Calculated properties

orthorhombic BiTi4Zn (Cmmm) was studied in DFT (r2SCAN) (remark: metallic, and in good metals electrons carry most of the heat), where its bulk modulus divided by modulus of rigidity equals 3.15, its vl equals 4.55 km/s, its shear wave velocity equals 2.15 km/s, its Debye-averaged speed of sound equals 2.42 km/s, its Debye characteristic temperature equals 276 K and its theoretical minimum κL equals 0.72 W m⁻¹ K⁻¹.

BaNi3As3 (Pm-3n) was studied in DFT (r2SCAN) (remark: metallic, and in good metals electrons carry most of the heat), where its bulk modulus divided by modulus of rigidity equals 16.0, its vl equals 3.91 km/s, its shear wave velocity equals 0.94 km/s, its Debye-averaged speed of sound equals 1.07 km/s, its Debye characteristic temperature equals 119 K and its theoretical minimum κL equals 0.44 W m⁻¹ K⁻¹.

tetragonal NbPtRuZn (I-4m2) was studied in DFT (r2SCAN) (remark: metallic, and in good metals electrons carry most of the heat), where its bulk modulus divided by modulus of rigidity equals 2.85, its vl equals 5.21 km/s, its shear wave velocity equals 2.55 km/s, its Debye-averaged speed of sound equals 2.86 km/s, its Debye characteristic temperature equals 346 K and its theoretical minimum κL equals 0.95 W m⁻¹ K⁻¹.

Within DFT (r2SCAN), Sc3Al (P63/mmc) (remark: metallic, and in good metals electrons carry most of the heat) is found to have a bulk modulus divided by modulus of rigidity of 1.46, a vl of 6.48 km/s, a shear wave velocity of 3.88 km/s, a Debye-averaged speed of sound of 4.29 km/s, a Debye characteristic temperature of 457 K and a theoretical minimum κL of 1.0 W m⁻¹ K⁻¹.

Within DFT (r2SCAN), orthorhombic Ag5La2Mg5 (Pmmm) (remark: metallic, and in good metals electrons carry most of the heat) is found to have a bulk modulus divided by modulus of rigidity of 2.32, a vl of 4.01 km/s, a shear wave velocity of 2.10 km/s, a Debye-averaged speed of sound of 2.35 km/s, a Debye characteristic temperature of 247 K and a theoretical minimum κL of 0.57 W m⁻¹ K⁻¹.

Within DFT (r2SCAN), hexagonal Cu3Nb2Zn (P6_3/mmc) (remark: metallic, and in good metals electrons carry most of the heat) is found to have a bulk modulus divided by modulus of rigidity of 2.19, a vl of 5.63 km/s, a shear wave velocity of 3.00 km/s, a Debye-averaged speed of sound of 3.35 km/s, a Debye characteristic temperature of 415 K and a theoretical minimum κL of 1.1 W m⁻¹ K⁻¹.

Within DFT (r2SCAN), cubic AlGa12Y4 (Im-3m) (remark: metallic, and in good metals electrons carry most of the heat) is found to have a bulk modulus divided by modulus of rigidity of 3.06, a vl of 4.20 km/s, a shear wave velocity of 2.00 km/s, a Debye-averaged speed of sound of 2.25 km/s, a Debye characteristic temperature of 251 K and a theoretical minimum κL of 0.64 W m⁻¹ K⁻¹.

Within DFT (r2SCAN), monoclinic La2Rh2Sn3 (C2/m) (remark: metallic, and in good metals electrons carry most of the heat) is found to have a bulk modulus divided by modulus of rigidity of 2.86, a vl of 3.95 km/s, a shear wave velocity of 1.93 km/s, a Debye-averaged speed of sound of 2.17 km/s, a Debye characteristic temperature of 225 K and a theoretical minimum κL of 0.53 W m⁻¹ K⁻¹.

orthorhombic Au2S4SiSr (I222) was studied in r2SCAN+rVV10, where its bulk modulus divided by modulus of rigidity equals 3.13, its vl equals 3.03 km/s, its shear wave velocity equals 1.43 km/s, its Debye-averaged speed of sound equals 1.61 km/s, its Debye characteristic temperature equals 169 K and its theoretical minimum κL equals 0.41 W m⁻¹ K⁻¹.

monoclinic Fe3H6NaO14S2 (C2) was studied in r2SCAN+U, where its bulk modulus divided by modulus of rigidity equals 1.48, its vl equals 6.02 km/s, its shear wave velocity equals 3.59 km/s, its Debye-averaged speed of sound equals 3.98 km/s, its Debye characteristic temperature equals 552 K and its theoretical minimum κL equals 1.6 W m⁻¹ K⁻¹.

cubic AlRhSc4 (F-43m) was studied in DFT (r2SCAN) (remark: metallic, and in good metals electrons carry most of the heat), where its bulk modulus divided by modulus of rigidity equals 2.38, its vl equals 5.58 km/s, its shear wave velocity equals 2.89 km/s, its Debye-averaged speed of sound equals 3.24 km/s, its Debye characteristic temperature equals 351 K and its theoretical minimum κL equals 0.84 W m⁻¹ K⁻¹.

Within DFT (r2SCAN), tetragonal AgCaPd2 (P4/mmm) (remark: metallic, and in good metals electrons carry most of the heat) is found to have a bulk modulus divided by modulus of rigidity of 2.35, a vl of 4.25 km/s, a shear wave velocity of 2.21 km/s, a Debye-averaged speed of sound of 2.48 km/s, a Debye characteristic temperature of 283 K and a theoretical minimum κL of 0.71 W m⁻¹ K⁻¹.

natisite-type GeNa2O5Ti was studied in DFT (r2SCAN), where its bulk modulus divided by modulus of rigidity equals 1.94, its vl equals 6.62 km/s, its shear wave velocity equals 3.66 km/s, its Debye-averaged speed of sound equals 4.08 km/s, its Debye characteristic temperature equals 522 K and its theoretical minimum κL equals 1.4 W m⁻¹ K⁻¹.

hexagonal AsMn4Sb3 (P-6m2) was studied in DFT (r2SCAN) (remark: metallic, and in good metals electrons carry most of the heat), where its bulk modulus divided by modulus of rigidity equals 1.67, its vl equals 3.84 km/s, its shear wave velocity equals 2.22 km/s, its Debye-averaged speed of sound equals 2.46 km/s, its Debye characteristic temperature equals 267 K and its theoretical minimum κL equals 0.61 W m⁻¹ K⁻¹.

Within r2SCAN+U, monoclinic Ba2FeLaO5 (P2_1/c) is found to have a bulk modulus divided by modulus of rigidity of 2.14, a vl of 4.47 km/s, a shear wave velocity of 2.40 km/s, a Debye-averaged speed of sound of 2.68 km/s, a Debye characteristic temperature of 307 K and a theoretical minimum κL of 0.76 W m⁻¹ K⁻¹.

trigonal AlAsCrO6 (P-31c) was studied in r2SCAN+U, where its bulk modulus divided by modulus of rigidity equals 1.57, its vl equals 8.95 km/s, its shear wave velocity equals 5.25 km/s, its Debye-averaged speed of sound equals 5.82 km/s, its Debye characteristic temperature equals 830 K and its theoretical minimum κL equals 2.5 W m⁻¹ K⁻¹.